[r2SCAN+D3(BJ)-ATM] C6HF5O in Cc, -3% uniaxial strain along [100], other dimensions held (remark: doubtful): harmonic mean of the directional hole effective masses = 7.403 m₀